Relaxed structures from a DFT study of Ge on Si's site at the Si core of the basal 90° Shockley partial in SiC (P63mc)

They can include metastable forms and reference structures, such as a clean host or a free molecule. Learned potentials proposed many of the starting structures, and made any amorphous part.

The defect in the dipole's cell (C448GeSi447, charge +1, net moment 1 μB), relaxed in r2SCAN:
896
Lattice="19.5304 -20.1947 -1.4829 17.7455 20.1947 1.5496 0 0 12.3107" pbc="T T T"
C 7.01 -2.978 -0.084
Si 5.332 -2.253 -0.103
C 19.101 -17.97 -0.033
Si 20.902 -17.345 -0.034
C 20.983 -15.452 -0.01
C 15.689 -15.422 -0.012
Si 17.465 -14.799 -0.007
Si 22.777 -14.828 -0.004
C 17.499 -12.907 0.014
C 22.814 -12.922 0.022
Si 15.738 -12.273 0.016
Si 21.042 -12.287 0.021
Si 26.389 -12.317 0.046
C 10.429 -10.412 0.024
C 15.736 -10.395 0.033
C 21.052 -10.392 0.04
Si 13.963 -9.775 0.034
Si 19.272 -9.76 0.041
Si 24.619 -9.752 0.049
C 8.648 -7.949 0.005
Si 10.42 -7.354 0.038
C 31.81 -5.316 0.027
Si 6.934 -4.851 -0.033
Si 28.18 -4.593 0.039
C 33.729 -2.81 -0.006
C 28.171 -2.616 0.009
Si 31.962 -2.155 -0.019
C 26.399 -10.399 0.052
C 13.941 -7.898 0.052
C 19.25 -7.863 0.06
C 24.615 -7.834 0.064
C 29.972 -7.827 0.052
Si 15.696 -7.257 0.06
Si 21.022 -7.233 0.065
Si 26.398 -7.186 0.065
C 10.412 -5.506 0.062
C 15.644 -5.374 0.085
C 20.969 -5.34 0.086
C 26.383 -5.261 0.078
Si 12.138 -4.817 0.085
Si 17.392 -4.727 0.09
Si 22.737 -4.697 0.092
C 12.084 -2.933 0.132
C 17.278 -2.835 0.113
C 22.625 -2.801 0.12
Si 15.481 -2.218 0.124
Si 20.794 -2.19 0.116
Si 26.242 -2.109 0.116
C 20.585 -0.304 0.135
Si 18.772 0.323 0.127
Si 10.32 -2.406 0.157
C 15.257 -0.333 0.151
C 25.895 -0.244 0.227
Si 13.428 0.279 0.198
Si 24.053 0.381 0.172
C 9.897 -0.573 0.452
C 8.309 -0.558 1.101
C 29.639 -0.202 1.336
C 4.435 -2.875 1.448
Si 7.889 -2.39 1.442
C 2.929 -0.318 1.412
Si 4.759 0.293 1.365
Si 31.437 0.391 1.444
C 4.937 2.183 1.429
Si 6.778 2.767 1.438
Si 18.248 -17.331 1.509
C 23.656 -15.472 1.531
C 18.328 -15.441 1.528
Si 14.837 -14.771 1.532
Si 20.112 -14.812 1.533
Si 7.766 -7.348 1.538
C 7.779 -5.493 1.521
C 30.998 -2.762 1.535
Si 2.712 -2.213 1.451
Si 34.668 -2.187 1.527
Si 29.21 -2.071 1.513
C 34.874 -0.291 1.491
Si 36.683 0.334 1.501
C 31.588 2.278 1.506
Si 33.367 2.887 1.517
Si 28.168 3.048 1.542
C 6.82 4.675 1.494
C 28.185 4.884 1.546
Si 29.953 5.464 1.545
Si 10.43 10.434 1.544
C 15.799 12.31 1.53
C 21.099 12.284 1.534
Si 17.584 12.931 1.528
Si 22.871 12.889 1.535
Si 12.241 12.972 1.528
C 17.643 14.825 1.506
C 22.907 14.765 1.511
Si 14.098 15.483 1.504
Si 19.434 15.452 1.501
C 19.552 17.35 1.47
Si 17.809 17.995 1.471
C 14.858 -12.891 1.551
C 20.151 -12.913 1.555
C 25.488 -12.947 1.577
Si 13.094 -12.265 1.554
Si 18.384 -12.281 1.557
Si 23.712 -12.297 1.567
C 13.088 -10.402 1.569
C 18.388 -10.393 1.575
C 23.725 -10.391 1.583
Si 11.313 -9.802 1.567
Si 16.614 -9.763 1.577
Si 21.942 -9.756 1.583
Si 27.291 -9.752 1.594
C 11.302 -7.942 1.577
C 16.588 -7.874 1.596
C 21.928 -7.851 1.601
C 27.296 -7.822 1.601
Si 13.054 -7.295 1.593
Si 18.352 -7.243 1.602
Si 23.706 -7.214 1.606
Si 29.08 -7.178 1.591
C 13.019 -5.423 1.619
C 18.295 -5.355 1.624
C 23.667 -5.312 1.625
C 29.093 -5.241 1.579
Si 9.542 -4.916 1.602
Si 14.752 -4.751 1.628
Si 20.053 -4.715 1.629
Si 25.446 -4.652 1.628
Si 30.925 -4.667 1.566
C 10.511 2.085 1.648
C 15.94 2.202 1.648
C 21.256 2.229 1.641
C 26.434 2.448 1.638
Si 12.304 2.769 1.647
Si 17.702 2.838 1.638
Si 22.991 2.879 1.643
C 12.238 4.672 1.604
C 17.616 4.726 1.609
C 22.925 4.76 1.607
Si 8.627 5.286 1.561
Si 14.021 5.331 1.602
Si 19.379 5.366 1.605
Si 24.664 5.436 1.595
C 8.636 7.218 1.555
C 13.992 7.239 1.578
C 19.34 7.258 1.582
C 24.644 7.303 1.576
C 29.956 7.327 1.561
Si 12.204 7.862 1.569
Si 17.558 7.88 1.578
Si 22.869 7.897 1.578
Si 28.181 7.928 1.564
C 12.207 9.777 1.551
C 17.55 9.771 1.557
C 22.856 9.768 1.562
Si 15.776 10.407 1.551
Si 21.088 10.398 1.555
Si 26.397 10.384 1.566
C 9.557 -3.086 1.667
C 14.652 -2.859 1.66
C 19.936 -2.821 1.651
C 25.361 -2.745 1.66
Si 12.867 -2.259 1.681
Si 18.126 -2.202 1.653
Si 23.495 -2.163 1.661
C 17.924 -0.317 1.666
C 23.253 -0.28 1.707
Si 16.107 0.309 1.68
Si 21.43 0.34 1.672
C 12.578 -0.377 1.763
Si 10.705 0.186 1.892
Ge 26.683 0.533 1.889
Si 7.492 0.207 2.748
Si 28.888 0.56 2.848
C 5.618 -0.36 2.876
C 19.102 -17.97 3.045
Si 20.902 -17.345 3.044
Si 6.934 -4.851 3.045
C 7.01 -2.978 2.994
Si 5.332 -2.253 2.974
C 32.242 -0.265 2.991
Si 2.072 0.321 2.96
Si 34.043 0.35 3.03
C 7.685 2.105 2.967
C 2.239 2.213 2.982
Si 4.056 2.826 2.977
Si 5.93 5.331 3.034
C 14.974 14.841 3.046
C 20.288 14.808 3.045
Si 22.069 15.423 3.041
Si 16.778 15.465 3.041
C 16.892 17.364 3.015
C 20.983 -15.451 3.068
C 15.69 -15.423 3.066
Si 17.465 -14.799 3.071
Si 22.777 -14.828 3.074
C 17.499 -12.907 3.092
C 22.814 -12.922 3.1
Si 15.738 -12.273 3.093
Si 21.042 -12.287 3.099
Si 26.389 -12.317 3.123
C 10.429 -10.412 3.102
C 15.736 -10.395 3.112
C 21.052 -10.392 3.117
C 26.399 -10.399 3.129
Si 13.964 -9.775 3.112
Si 19.272 -9.76 3.119
Si 24.619 -9.751 3.126
C 8.648 -7.949 3.083
C 13.941 -7.898 3.13
C 19.25 -7.863 3.138
C 24.615 -7.833 3.141
C 29.973 -7.828 3.13
Si 10.42 -7.354 3.116
Si 15.696 -7.257 3.138
Si 21.022 -7.232 3.143
Si 26.398 -7.184 3.143
C 10.412 -5.506 3.14
C 31.812 -5.318 3.107
Si 28.179 -4.585 3.117
C 33.735 -2.813 3.073
C 28.171 -2.605 3.085
Si 31.97 -2.156 3.062
C 34.206 2.24 3.052
C 29.016 2.401 3.05
Si 9.545 2.692 3.139
Si 30.776 2.954 3.055
C 9.528 4.626 3.118
C 14.937 4.71 3.147
C 20.278 4.737 3.148
C 25.544 4.843 3.139
C 30.815 4.822 3.076
Si 11.321 5.295 3.133
Si 16.71 5.353 3.143
Si 22.03 5.384 3.143
Si 27.299 5.477 3.096
C 11.311 7.219 3.11
C 16.672 7.252 3.119
C 21.997 7.268 3.12
C 27.295 7.333 3.102
Si 9.531 7.863 3.095
Si 14.885 7.872 3.114
Si 20.219 7.885 3.117
Si 25.519 7.918 3.113
C 9.537 9.787 3.083
C 14.882 9.772 3.093
C 20.207 9.768 3.098
C 25.511 9.776 3.105
Si 13.105 10.415 3.087
Si 18.438 10.404 3.092
Si 23.737 10.389 3.098
C 13.126 12.329 3.07
C 18.457 12.3 3.07
C 23.739 12.261 3.079
Si 14.92 12.943 3.066
Si 20.234 12.919 3.068
C 15.645 -5.374 3.163
C 20.969 -5.339 3.163
C 26.383 -5.259 3.157
Si 12.138 -4.817 3.162
Si 17.392 -4.727 3.167
Si 22.737 -4.696 3.17
C 12.084 -2.933 3.21
C 17.278 -2.835 3.19
C 22.625 -2.8 3.195
Si 10.32 -2.406 3.234
Si 15.481 -2.218 3.201
Si 20.795 -2.189 3.191
Si 26.223 -2.094 3.219
C 15.257 -0.333 3.228
C 20.587 -0.304 3.207
Si 18.773 0.323 3.201
C 13.247 2.171 3.198
C 18.609 2.215 3.179
C 23.872 2.259 3.187
Si 15.02 2.818 3.182
Si 20.358 2.852 3.176
Si 25.566 2.986 3.178
Si 13.428 0.279 3.275
Si 24.054 0.369 3.276
C 25.829 -0.253 3.424
C 9.897 -0.573 3.53
C 8.309 -0.558 4.178
C 29.631 -0.198 4.403
Si 4.758 0.293 4.443
C 4.435 -2.875 4.526
Si 7.889 -2.39 4.519
Si 2.712 -2.213 4.529
C 2.928 -0.318 4.49
Si 31.423 0.388 4.518
C 4.937 2.183 4.507
Si 6.778 2.767 4.516
C 19.552 17.35 4.547
Si 17.81 17.995 4.549
C 18.003 19.892 4.523
Si 18.247 -17.331 4.587
C 23.656 -15.472 4.609
C 18.328 -15.441 4.606
Si 14.835 -14.773 4.608
Si 20.111 -14.812 4.61
C 14.857 -12.892 4.628
C 20.151 -12.913 4.633
Si 13.093 -12.267 4.63
Si 18.384 -12.282 4.634
Si 23.712 -12.297 4.645
C 13.088 -10.403 4.646
Si 11.313 -9.802 4.644
Si 7.766 -7.348 4.616
C 7.779 -5.493 4.599
Si 30.924 -4.665 4.643
C 30.998 -2.761 4.612
Si 34.67 -2.187 4.606
Si 29.21 -2.06 4.586
C 34.879 -0.292 4.573
Si 36.685 0.334 4.581
C 31.59 2.276 4.582
Si 33.365 2.885 4.594
Si 28.166 3.027 4.611
C 6.82 4.675 4.572
C 28.18 4.872 4.621
Si 8.627 5.286 4.638
Si 29.95 5.457 4.62
C 8.636 7.218 4.633
C 29.954 7.323 4.638
Si 12.204 7.862 4.647
Si 28.18 7.928 4.642
C 12.207 9.777 4.628
C 17.55 9.771 4.634
C 22.856 9.769 4.64
Si 10.43 10.434 4.622
Si 15.776 10.407 4.628
Si 21.088 10.399 4.633
Si 26.397 10.384 4.643
C 15.799 12.31 4.608
C 21.099 12.285 4.612
Si 17.584 12.931 4.605
Si 22.871 12.889 4.613
Si 12.242 12.971 4.607
C 17.643 14.825 4.584
C 22.907 14.765 4.589
Si 14.1 15.482 4.582
Si 19.434 15.452 4.578
C 25.488 -12.947 4.654
C 18.388 -10.394 4.653
C 23.725 -10.391 4.661
Si 16.614 -9.763 4.654
Si 21.942 -9.757 4.661
Si 27.291 -9.752 4.671
C 11.302 -7.943 4.655
C 16.588 -7.874 4.674
C 21.927 -7.853 4.679
C 27.296 -7.822 4.678
Si 13.054 -7.295 4.67
Si 18.352 -7.243 4.68
Si 23.705 -7.215 4.683
Si 29.079 -7.177 4.668
C 13.019 -5.423 4.697
C 18.295 -5.355 4.701
C 23.663 -5.315 4.703
C 29.092 -5.239 4.656
Si 9.542 -4.916 4.68
Si 14.752 -4.751 4.706
Si 20.053 -4.715 4.706
Si 25.442 -4.657 4.709
C 9.557 -3.086 4.744
C 14.652 -2.859 4.738
C 19.936 -2.821 4.728
C 25.347 -2.76 4.748
Si 18.126 -2.202 4.73
Si 23.484 -2.162 4.743
C 17.924 -0.316 4.742
C 10.511 2.085 4.726
C 15.94 2.202 4.726
C 21.25 2.229 4.72
C 26.433 2.387 4.711
Si 12.305 2.769 4.724
Si 17.702 2.837 4.715
Si 22.985 2.879 4.718
C 12.238 4.672 4.681
C 17.616 4.726 4.687
C 22.922 4.762 4.686
Si 14.021 5.331 4.68
Si 19.379 5.366 4.682
Si 24.66 5.441 4.674
C 13.992 7.239 4.656
C 19.34 7.258 4.659
C 24.642 7.307 4.656
Si 17.558 7.88 4.655
Si 22.867 7.899 4.656
Si 12.867 -2.259 4.758
C 12.578 -0.377 4.841
C 23.214 -0.282 4.792
Si 16.107 0.309 4.757
Si 21.416 0.338 4.755
Si 10.705 0.186 4.969
Si 26.62 0.542 4.97
Si 7.492 0.207 5.825
Si 28.83 0.55 5.896
C 5.618 -0.36 5.953
Si 2.072 0.321 6.039
C 7.685 2.105 6.045
C 19.1 -17.97 6.124
Si 20.901 -17.346 6.122
C 20.983 -15.452 6.145
C 15.688 -15.424 6.143
Si 17.464 -14.8 6.148
Si 6.934 -4.851 6.123
C 7.01 -2.978 6.071
Si 5.332 -2.253 6.052
Si 31.968 -2.154 6.137
C 32.237 -0.265 6.067
Si 34.037 0.35 6.106
C 2.239 2.213 6.061
C 34.205 2.239 6.13
C 29.011 2.396 6.124
Si 4.056 2.826 6.055
Si 30.77 2.948 6.126
Si 5.93 5.331 6.112
C 13.126 12.328 6.148
C 18.457 12.3 6.148
Si 14.92 12.943 6.144
Si 20.233 12.919 6.146
C 14.975 14.84 6.124
C 20.288 14.808 6.123
Si 22.069 15.423 6.119
Si 16.778 15.464 6.119
C 16.893 17.363 6.094
Si 22.776 -14.828 6.152
C 17.499 -12.908 6.169
C 22.814 -12.923 6.178
Si 15.737 -12.273 6.17
Si 21.042 -12.287 6.176
Si 26.389 -12.317 6.201
C 10.429 -10.413 6.18
C 15.736 -10.395 6.189
C 21.051 -10.392 6.195
C 26.399 -10.399 6.207
Si 13.963 -9.776 6.189
Si 19.272 -9.76 6.196
Si 24.619 -9.752 6.204
C 8.648 -7.949 6.161
C 13.941 -7.899 6.207
C 19.25 -7.864 6.215
C 24.615 -7.834 6.219
C 29.973 -7.827 6.207
Si 10.42 -7.354 6.193
Si 15.696 -7.257 6.216
Si 21.021 -7.233 6.22
Si 26.398 -7.185 6.221
C 10.412 -5.506 6.217
C 15.645 -5.374 6.24
C 20.967 -5.34 6.241
C 26.383 -5.263 6.235
C 31.811 -5.318 6.184
Si 12.139 -4.817 6.24
Si 17.392 -4.727 6.245
Si 22.735 -4.698 6.247
Si 28.177 -4.584 6.192
C 33.733 -2.812 6.151
C 28.167 -2.604 6.159
Si 9.545 2.692 6.216
Si 25.566 2.976 6.243
C 9.528 4.626 6.196
C 14.937 4.71 6.225
C 20.276 4.738 6.226
C 25.546 4.835 6.211
C 30.813 4.818 6.152
Si 11.321 5.295 6.21
Si 16.71 5.353 6.221
Si 22.029 5.385 6.22
Si 27.299 5.473 6.169
C 11.311 7.219 6.188
C 16.672 7.252 6.197
C 21.996 7.269 6.198
C 27.295 7.33 6.178
Si 9.531 7.863 6.172
Si 14.885 7.872 6.192
Si 20.219 7.885 6.195
Si 25.519 7.918 6.19
C 9.537 9.787 6.161
C 14.882 9.772 6.171
C 20.207 9.768 6.175
C 25.511 9.776 6.184
Si 13.105 10.414 6.165
Si 18.437 10.404 6.17
Si 23.737 10.389 6.176
C 23.739 12.261 6.157
C 12.084 -2.933 6.287
C 17.279 -2.834 6.268
C 22.619 -2.802 6.276
Si 10.32 -2.406 6.312
Si 15.481 -2.218 6.279
Si 20.79 -2.189 6.271
Si 26.221 -2.085 6.283
C 15.257 -0.333 6.306
C 20.574 -0.304 6.288
Si 18.768 0.323 6.281
Si 24.038 0.369 6.34
C 13.247 2.171 6.276
C 18.606 2.215 6.258
C 23.867 2.26 6.263
Si 15.02 2.818 6.26
Si 20.355 2.853 6.253
Si 13.428 0.279 6.352
C 25.831 -0.227 6.451
C 9.897 -0.573 6.608
C 8.309 -0.558 7.256
C 29.618 -0.199 7.468
Si 4.759 0.293 7.521
C 4.435 -2.875 7.603
Si 7.889 -2.39 7.597
Si 2.712 -2.213 7.607
C 2.929 -0.318 7.568
Si 31.407 0.389 7.585
C 4.937 2.183 7.585
Si 6.778 2.767 7.593
C 6.82 4.675 7.649
C 19.552 17.35 7.626
Si 17.809 17.995 7.627
C 18.001 19.892 7.603
Si 18.245 -17.332 7.665
C 23.656 -15.472 7.687
C 18.326 -15.441 7.684
Si 14.834 -14.773 7.684
Si 20.111 -14.812 7.688
C 14.856 -12.893 7.706
C 20.15 -12.914 7.711
C 25.488 -12.947 7.732
Si 13.092 -12.268 7.707
Si 18.383 -12.282 7.712
Si 23.712 -12.297 7.722
C 13.088 -10.404 7.724
C 18.388 -10.394 7.731
C 23.724 -10.391 7.738
Si 11.313 -9.803 7.721
Si 16.614 -9.763 7.732
Si 21.942 -9.757 7.738
Si 27.291 -9.752 7.749
C 11.302 -7.943 7.732
Si 7.766 -7.348 7.693
Si 13.054 -7.295 7.748
Si 29.079 -7.178 7.745
C 7.779 -5.493 7.676
C 29.091 -5.24 7.732
Si 30.923 -4.665 7.719
C 30.994 -2.761 7.688
Si 34.666 -2.187 7.684
Si 29.206 -2.06 7.658
C 34.867 -0.291 7.654
Si 36.68 0.334 7.661
C 31.586 2.275 7.658
Si 33.362 2.885 7.669
Si 28.166 3.029 7.677
C 28.179 4.872 7.697
Si 8.627 5.285 7.716
Si 24.662 5.435 7.747
Si 29.949 5.457 7.695
C 8.636 7.218 7.71
C 13.992 7.239 7.733
C 19.34 7.258 7.737
C 24.644 7.303 7.732
C 29.954 7.322 7.715
Si 12.204 7.862 7.725
Si 17.558 7.88 7.733
Si 22.868 7.897 7.733
Si 28.18 7.926 7.719
C 12.207 9.777 7.706
C 17.55 9.771 7.712
C 22.856 9.768 7.717
Si 10.43 10.434 7.699
Si 15.776 10.407 7.706
Si 21.088 10.398 7.711
Si 26.397 10.384 7.721
C 15.799 12.31 7.686
C 21.099 12.284 7.689
Si 17.584 12.931 7.683
Si 22.871 12.889 7.69
Si 12.242 12.971 7.684
C 17.643 14.825 7.662
C 22.907 14.765 7.667
Si 14.099 15.483 7.66
Si 19.434 15.452 7.656
C 16.588 -7.874 7.752
C 21.927 -7.853 7.756
C 27.296 -7.823 7.756
Si 18.351 -7.243 7.757
Si 23.705 -7.215 7.761
C 13.019 -5.423 7.775
C 18.295 -5.355 7.779
C 23.664 -5.314 7.78
Si 9.542 -4.915 7.757
Si 14.752 -4.751 7.784
Si 20.052 -4.715 7.784
Si 25.442 -4.656 7.782
C 9.557 -3.086 7.822
C 14.652 -2.858 7.816
C 19.934 -2.821 7.808
C 25.348 -2.753 7.817
Si 12.867 -2.259 7.836
Si 18.124 -2.202 7.809
Si 23.482 -2.164 7.817
C 17.921 -0.316 7.822
Si 16.106 0.309 7.836
Si 21.411 0.339 7.83
C 10.511 2.085 7.803
C 15.94 2.202 7.804
C 21.25 2.229 7.797
C 26.431 2.392 7.782
Si 12.305 2.769 7.802
Si 17.701 2.838 7.793
Si 22.983 2.881 7.792
C 12.238 4.672 7.759
C 17.616 4.726 7.765
C 22.922 4.762 7.763
Si 14.021 5.331 7.758
Si 19.378 5.366 7.76
C 12.578 -0.377 7.918
C 23.212 -0.283 7.864
Si 10.705 0.186 8.047
Si 26.61 0.548 8.004
Si 7.492 0.207 8.903
Si 28.815 0.557 8.944
C 5.619 -0.36 9.031
C 7.01 -2.978 9.149
Si 5.332 -2.253 9.13
Si 2.072 0.321 9.115
C 7.685 2.105 9.123
C 2.239 2.212 9.138
Si 4.056 2.826 9.132
C 19.1 -17.97 9.2
Si 20.902 -17.345 9.199
C 20.982 -15.452 9.223
C 15.686 -15.423 9.221
Si 17.464 -14.799 9.226
Si 22.776 -14.828 9.229
C 17.498 -12.908 9.247
Si 15.737 -12.273 9.248
C 8.648 -7.95 9.238
Si 6.934 -4.851 9.2
C 33.727 -2.809 9.229
C 28.162 -2.61 9.234
Si 31.958 -2.156 9.215
C 32.204 -0.263 9.151
Si 34.027 0.353 9.189
C 34.199 2.24 9.209
C 29.009 2.394 9.196
Si 30.768 2.95 9.198
C 30.811 4.818 9.229
Si 5.93 5.331 9.189
Si 27.302 5.471 9.246
Si 9.531 7.862 9.25
C 9.537 9.786 9.238
C 14.882 9.772 9.249
Si 13.105 10.415 9.242
Si 18.438 10.404 9.247
C 13.126 12.329 9.226
C 18.457 12.3 9.226
C 23.739 12.26 9.234
Si 14.919 12.943 9.222
Si 20.234 12.919 9.224
C 14.974 14.842 9.203
C 20.288 14.808 9.2
Si 22.069 15.423 9.196
Si 16.777 15.465 9.197
C 16.891 17.364 9.172
C 22.814 -12.923 9.255
Si 21.042 -12.287 9.254
Si 26.389 -12.318 9.278
C 10.429 -10.413 9.257
C 15.736 -10.396 9.267
C 21.051 -10.392 9.273
C 26.399 -10.399 9.284
Si 13.963 -9.775 9.266
Si 19.272 -9.76 9.274
Si 24.618 -9.752 9.282
C 13.941 -7.898 9.285
C 19.25 -7.864 9.293
C 24.614 -7.834 9.296
C 29.972 -7.827 9.285
Si 10.42 -7.354 9.271
Si 15.696 -7.257 9.293
Si 21.021 -7.233 9.298
Si 26.398 -7.187 9.297
C 10.412 -5.506 9.295
C 15.644 -5.374 9.318
C 20.968 -5.34 9.319
C 26.382 -5.264 9.31
C 31.809 -5.316 9.262
Si 12.139 -4.817 9.317
Si 17.392 -4.727 9.323
Si 22.736 -4.698 9.325
Si 28.176 -4.589 9.268
C 17.278 -2.835 9.346
Si 20.791 -2.189 9.349
C 18.607 2.215 9.336
C 23.869 2.262 9.339
Si 9.545 2.692 9.294
Si 15.02 2.818 9.338
Si 20.356 2.853 9.331
Si 25.567 2.978 9.311
C 9.528 4.626 9.273
C 14.937 4.71 9.303
C 20.277 4.738 9.304
C 25.548 4.833 9.289
Si 11.321 5.295 9.288
Si 16.71 5.353 9.299
Si 22.029 5.385 9.297
C 11.311 7.219 9.265
C 16.672 7.252 9.275
C 21.996 7.269 9.276
C 27.296 7.328 9.257
Si 14.885 7.872 9.269
Si 20.219 7.885 9.273
Si 25.52 7.917 9.267
C 20.207 9.768 9.253
C 25.511 9.775 9.261
Si 23.737 10.389 9.253
C 12.084 -2.933 9.365
C 22.621 -2.802 9.354
Si 10.32 -2.406 9.389
Si 15.481 -2.218 9.357
Si 26.222 -2.096 9.353
C 15.257 -0.333 9.384
C 20.578 -0.304 9.368
Si 13.428 0.279 9.431
Si 18.768 0.323 9.36
Si 24.027 0.374 9.407
C 13.247 2.171 9.354
C 25.834 -0.228 9.496
C 9.897 -0.573 9.685
C 8.309 -0.558 10.334
C 2.929 -0.318 10.645
C 29.527 -0.193 10.561
Si 4.759 0.293 10.598
Si 18.246 -17.331 10.741
C 4.435 -2.875 10.681
Si 7.889 -2.39 10.675
Si 2.712 -2.214 10.684
Si 29.186 -2.076 10.743
C 34.872 -0.291 10.726
Si 36.683 0.334 10.735
Si 31.401 0.406 10.675
C 4.937 2.183 10.662
C 31.576 2.282 10.738
Si 6.778 2.767 10.671
Si 33.362 2.888 10.749
C 6.82 4.675 10.727
C 17.643 14.825 10.739
C 22.908 14.765 10.744
Si 14.097 15.484 10.738
Si 19.434 15.452 10.734
C 19.552 17.35 10.703
Si 17.809 17.995 10.705
C 18.003 19.891 10.679
C 23.656 -15.472 10.764
C 18.327 -15.441 10.761
Si 14.836 -14.772 10.764
Si 20.111 -14.812 10.765
C 14.856 -12.893 10.784
C 20.15 -12.913 10.788
C 25.488 -12.947 10.81
Si 13.093 -12.266 10.785
Si 18.384 -12.282 10.789
Si 23.712 -12.297 10.8
C 13.088 -10.403 10.801
C 18.388 -10.394 10.808
C 23.725 -10.391 10.816
Si 11.313 -9.802 10.799
Si 16.614 -9.763 10.809
Si 21.942 -9.757 10.816
Si 27.291 -9.752 10.827
C 11.302 -7.943 10.81
C 16.588 -7.874 10.829
C 21.927 -7.852 10.834
C 27.295 -7.822 10.833
Si 7.766 -7.348 10.771
Si 13.054 -7.295 10.825
Si 18.351 -7.243 10.835
Si 23.705 -7.215 10.838
Si 29.079 -7.179 10.822
C 7.779 -5.493 10.754
C 29.09 -5.24 10.81
Si 9.542 -4.916 10.835
Si 30.92 -4.664 10.797
C 30.984 -2.753 10.766
Si 34.666 -2.186 10.76
Si 28.174 3.023 10.752
C 12.238 4.672 10.837
C 17.616 4.726 10.843
C 22.923 4.762 10.84
C 28.18 4.865 10.776
Si 8.627 5.285 10.794
Si 14.021 5.331 10.836
Si 19.379 5.366 10.838
Si 24.662 5.438 10.825
Si 29.95 5.456 10.773
C 8.636 7.218 10.788
C 13.992 7.239 10.811
C 19.34 7.258 10.815
C 24.644 7.304 10.809
C 29.954 7.321 10.794
Si 12.204 7.862 10.802
Si 17.558 7.88 10.811
Si 22.868 7.898 10.811
Si 28.18 7.927 10.796
C 12.207 9.777 10.784
C 17.55 9.771 10.79
C 22.856 9.768 10.795
Si 10.43 10.434 10.776
Si 15.776 10.407 10.784
Si 21.088 10.398 10.789
Si 26.397 10.384 10.798
C 15.799 12.31 10.764
C 21.099 12.284 10.767
Si 17.584 12.931 10.761
Si 22.871 12.889 10.768
Si 12.241 12.972 10.762
C 13.019 -5.423 10.852
C 18.295 -5.355 10.857
C 23.664 -5.314 10.858
Si 14.752 -4.751 10.862
Si 20.053 -4.715 10.862
Si 25.444 -4.658 10.858
C 9.557 -3.086 10.9
C 14.652 -2.859 10.893
C 19.936 -2.821 10.886
C 25.354 -2.756 10.891
Si 12.867 -2.259 10.914
Si 18.125 -2.202 10.887
Si 23.487 -2.165 10.896
C 17.923 -0.316 10.901
C 23.227 -0.281 10.942
Si 16.107 0.309 10.914
Si 21.417 0.339 10.909
C 10.511 2.085 10.881
C 15.94 2.202 10.882
C 21.254 2.229 10.875
C 26.439 2.383 10.858
Si 12.304 2.769 10.88
Si 17.701 2.838 10.871
Si 22.986 2.882 10.871
C 12.578 -0.377 10.996
Si 26.551 0.553 11.025
Si 10.705 0.186 11.125
Si 7.492 0.207 11.98
C 5.619 -0.36 12.109
Si 28.904 0.57 12.12
C 32.223 -0.262 12.215
Si 2.072 0.321 12.192
C 7.685 2.105 12.2
C 2.239 2.213 12.215
Si 4.056 2.826 12.21
C 16.891 17.364 12.249
Si 34.036 0.352 12.258
C 34.202 2.24 12.284
C 28.999 2.397 12.289
Si 30.775 2.954 12.289
C 30.81 4.819 12.31
Si 5.93 5.331 12.267
Si 27.303 5.475 12.325
C 11.311 7.219 12.343
C 27.296 7.33 12.333
Si 9.531 7.863 12.327
Si 14.885 7.872 12.347
Si 25.52 7.918 12.344
C 9.537 9.787 12.316
C 14.882 9.772 12.326
C 20.207 9.768 12.331
C 25.511 9.776 12.338
Si 13.105 10.415 12.32
Si 18.438 10.404 12.325
Si 23.737 10.389 12.331
C 13.126 12.329 12.303
C 18.457 12.3 12.303
C 23.739 12.261 12.312
Si 14.919 12.943 12.299
Si 20.234 12.919 12.301
C 14.973 14.842 12.279
C 20.288 14.808 12.278
Si 22.07 15.423 12.274
Si 16.778 15.465 12.274
C 13.247 2.171 12.431
C 18.609 2.215 12.414
C 23.877 2.262 12.415
Si 9.545 2.692 12.372
Si 15.02 2.818 12.416
Si 20.358 2.853 12.409
Si 25.573 2.984 12.407
C 9.528 4.626 12.351
C 14.937 4.71 12.381
C 20.278 4.738 12.381
C 25.549 4.838 12.361
Si 11.321 5.295 12.366
Si 16.71 5.354 12.376
Si 22.03 5.384 12.376
C 16.672 7.252 12.353
C 21.997 7.268 12.353
Si 20.219 7.885 12.35
C 18.003 19.892 13.755
